r2SCAN+rVV10 predicts that K6PbBr8 (space group R-3) has an energy of formation of -1.77 eV per atom.
r2SCAN+rVV10 predicts that K2LiHgCl5 (space group Cmc21, #36) has an energy of formation of -1.78 eV per atom.
r2SCAN+U gives Mn4(P4O13)(PO4)(P2O7) (space group P-1, #2) an energy of formation of -2.29 eV per atom.
r2SCAN+rVV10 predicts that CaBi3Se6 (space group P21/m, #11) has an energy of formation of -0.71 eV per atom.